Computed values

Compound, Space group, System, Theory, Remark, ΔEf [eV]
monoclinic Cd4Zn2Se5Te, Cm, "neutral vacancy on the Zn sublattice (V(Zn)) (next to 3 Se and 1 Te), vs. pure elements, 36 atoms/cell", r2SCAN, -, 3.42
orthorhombic La2Pt4CuSi3, C222, "neutral vacancy on the Si sublattice (V(Si)) (5-fold site), vs. pure elements, 40 atoms/cell", MACE-MPA-0 (machine-learned potential), doubtful, 2.22
monoclinic TaW2MoSe8, Cm, "neutral vacancy on the W sublattice (V(W)) (site 1 of 2), vs. pure elements, 24 atoms/cell", N12, doubtful: it includes the strain energy of another functional's geometry, 4.83
trigonal TaMo3S7Te, P3m1, "neutral Ta on the Mo site (Ta(Mo)) (site 3 of 3), vs. pure elements, 36 atoms/cell", r2SCAN+rVV10, -, -0.75